Compound  Symmetry  Case  Method  Remark  ΔEf [eV]
VRuMo2O10  P4, No. 75  neutral B(i), 28-atom supercell, referenced to the pure elements  DFT-PBEsol  -  -1.18
tetragonal silver cadmium iodide  I-42m, No. 121  neutral V(I), 35-atom supercell, referenced to the pure elements  r2SCAN+SOC  doubtful: it includes the strain energy of another functional's geometry  3.02
Mg6Pt5Au  P2/m, No. 10  neutral V(Pt) (next to 8 Mg and 4 Pt), 24-atom supercell, referenced to the pure elements  MACE-MPA-0 (machine-learned potential)  -  1.83
TaIr7  Fm-3m, No. 225  neutral V(Ir) (next to 10 Ir and 2 Ta), in the tantalum-rich limit, using a cell of 32 atoms  DFT-HSE06  doubtful: it includes the strain energy of another functional's geometry  2.42
Sr2Pt3Ga4Sn  P-4m2, No. 115  neutral V(Ga) (site 1 of 3), 30-atom supercell, referenced to the pure elements  DFT-HSE06  doubtful: it includes the strain energy of another functional's geometry  1.78
GaAlBP3  Cm, No. 8  neutral Li(i), 36-atom supercell, referenced to the pure elements  r2SCAN+D4  -  0.91
VMo2NbS8  Cm, No. 8  neutral vanadium antisite on the Mo site (site 1 of 2), 24-atom supercell, referenced to the pure elements  rVV10  -  -0.02
ordered Ge0.5Si0.5O2  Pmmm, No. 47  neutral V(O) (next to 3 Si), 48-atom supercell, referenced to the pure elements  SCAN+rVV10  doubtful: it includes the strain energy of another functional's geometry  7.09
Ba2SrV2O8  R-3m, No. 166  neutral Sr(i), 26-atom supercell, referenced to the pure elements  DFT-HSE06  doubtful: it includes the strain energy of another functional's geometry  4.63
Ca2Pt3CuGa4  P-4m2  neutral Ga-on-Pt antisite (4-fold site), 30-atom cell, from the pure elements  r2SCAN-L  doubtful: it includes the strain energy of another functional's geometry  1.01
PdTe2  Pnma  neutral Pd vacancy, 24-atom cell, Te-rich  SG4  doubtful: it includes the strain energy of another functional's geometry  0.77
Pt13Ag3  P-6m2  neutral Ag vacancy (site 1 of 2), 48-atom cell, Pt-rich  DFT-r2SCAN  -  1.06
ordered In0.75Al0.25As0.5Sb0.5  P1, No. 1  neutral V(In) (site 1 of 3), 32-atom supercell, referenced to the pure elements  MACE-MPA-0 (machine-learned potential)  -  1.34
ordered Sn0.25Ge0.375Si0.375  Amm2, No. 38  neutral Ge(Sn), 32-atom supercell, referenced to the pure elements  DFT-r2SCAN  -  -0.24
BaGa  P63/mmc, No. 194  neutral Ga(i), in the barium-rich limit, using a cell of 24 atoms  SCAN  doubtful: it includes the strain energy of another functional's geometry  0.79
La2Ir3PdAl4  P-4m2, No. 115  neutral Pd(La), 40-atom supercell, referenced to the pure elements  rev-vdW-DF2  doubtful: it includes the strain energy of another functional's geometry  2.36
BaH4O2Br2  C2/c, No. 15  neutral V(O), 36-atom supercell, referenced to the pure elements  DFT-HSE06  -  3.46
LaCu2O4  I41/a, No. 88  neutral V(Cu), 28-atom supercell, referenced to the pure elements  DFT-PBEsol  -  2.64
ordered W0.5Mo0.5S1.25Te0.75  P3m1, No. 156  neutral S(Te) (site 2 of 3), 48-atom supercell, referenced to the pure elements  rVV10  -  -1.48
ThSiSe  I4/mmm, No. 139  neutral V(Se), 30-atom supercell, referenced to the pure elements  PET-MAD-S 1.6 (machine-learned potential)  -  4.97
Y2PTe  R-3m  neutral Y interstitial, 28-atom cell, from the pure elements  DFT-HSE06  doubtful: it includes the strain energy of another functional's geometry  4.96
Zr4C2SiSn  P-6m2  neutral C vacancy, 32-atom cell, from the pure elements  SevenNet-0 (machine-learned potential)  -  2.32
HgZn2SeTe2  P3m1  neutral Cu interstitial, 36-atom cell, from the pure elements  DFT-PBEsol  doubtful  1.37
scandium oxyorthosilicate (Sc2SiO5)  I41/amd, No. 141  neutral V(Sc), 32-atom supercell, referenced to the pure elements  DFT-r2SCAN  -  13.93